DFT results

* orthorhombic InPdHf (space group Cmcm): PBEsol calculated energy band gap 0.0 eV
* InAl5As6 (space group P3m1): TPSSh calculated energy band gap 1.7 eV
* cubic RhMnTiGe (space group F-43m), +1.6% biaxial (001) strain at constant perpendicular cell length: HISS calculated energy band gap 1.1 eV
* ScZrIr2 (space group P4/mmm): HISS+SOC calculated energy band gap 0.0 eV
* tetragonal ordered ZrHfSi0.25Ge0.75 (space group I4mm): r2SCAN+SOC calculated energy band gap 0.0 eV
* tetragonal Al2Se2Te (space group I4_1md): HSE06 calculated energy band gap 3.3 eV
* HfV2Rh9 (space group P-3m1), +0.8% biaxial strain in the (0001) plane: PBEsol calculated energy band gap 0.0 eV
* tetragonal InBN2 (space group P-4m2): HSE06 calculated energy band gap 2.0 eV
* cubic Kr (space group Pm-3n), at p = 1.5 GPa: ωB97X calculated energy band gap 12.8 eV [measured: Kr (solid, Fm-3m) at ambient pressure: band gap = 11.7 eV (20 K, optical absorption)]
* SrMgZn2F8 (space group Cmmm), +0.8% biaxial strain in the (001) plane: B1WC calculated energy band gap 6.7 eV
* Mg2Cd4TeSSe4 (space group C2/m): HISS calculated energy band gap 0.7 eV
* CoNi8 (space group I4/mmm): r2SCAN+rVV10 calculated energy band gap 0.0 eV